compound	space group	case	functional	surface energy [J/m²]
tetragonal DyCsTe4	P4/nbm	(111) surface plane	r2SCAN+rVV10	0.5
CdF2·2H2O	C2221	(011) surface	r2SCAN+rVV10	0.5